| Formula | Space group | Functional | Mean distance from the Au site to its 6 nearest neighbours [Å] |
|---|---|---|---|
| AuCoTe₄ | P2₁/c | DFT-PBEsol | 2.835 |
| Au₂CuIS₃Te | Cm | DFT-PBE | 3.013 |